| crystal | functional | shortest distance across [Å] | interface dipole [eV] |
|---|---|---|---|
| tetragonal AlInP₂ (112) [zincblende (110)] covered by cubic AuZn (110) | r2SCAN+rVV10 | 2.40 | 0.04 |